Calculated properties

crystal & symmetry & system & functional & result \\
\hline
CaGe$_3$Pd & Pm$\bar{3}$n & - & r2SCAN meta-GGA & density 6.30 g/cm³; signed distance to the hull of all other phases (positive above) 102 meV/atom; cohesive energy 4.00 eV/atom; density of states at the Fermi level 0.25 per eV per atom \\
Ir4Si9 & I4/m & - & r2SCAN meta-GGA & density 8.51 g/cm³; signed distance to the hull of all other phases (positive above) 63 meV/atom; cohesive energy 5.91 eV/atom; density of states at the Fermi level 0.25 per eV per atom \\
Mg13Al2O16 & R-3m & - & r2SCAN meta-GGA & density 3.57 g/cm³; signed distance to the hull of all other phases (positive above) 28 meV/atom; cohesive energy 5.42 eV/atom \\
Ru$_4$Si$_3$Zn & Im$\bar{3}$m & - & r2SCAN meta-GGA & density 9.19 g/cm³; signed distance to the hull of all other phases (positive above) 38 meV/atom; cohesive energy 5.60 eV/atom; density of states at the Fermi level 0.45 per eV per atom \\
Ba$_3$Bi$_4$Hf$_4$K$_5$O$_{24}$ & P$\bar{4}$3m & - & r2SCAN meta-GGA & density 7.30 g/cm³; signed distance to the hull of all other phases (positive above) 16 meV/atom; cohesive energy 5.18 eV/atom; density of states at the Fermi level 0.37 per eV per atom \\
CrNi$_3$O$_{12}$Se$_2$ & P$\bar{1}$ & - & r²SCAN+rVV10 & density 4.73 g/cm³; signed distance to the hull of all other phases (positive above) -3 meV/atom; cohesive energy 4.41 eV/atom \\
Zr6Al6Sn2C9 & R-3m & no spin & r²SCAN+rVV10 & density 5.60 g/cm³; cohesive energy 6.50 eV/atom; density of states at the Fermi level 0.113 per eV per atom \\
delafossite AlAuO$_2$ & R$\bar{3}$m & - & r2SCAN meta-GGA & density 9.56 g/cm³; signed distance to the hull of all other phases (positive above) 12 meV/atom; cohesive energy 5.24 eV/atom \\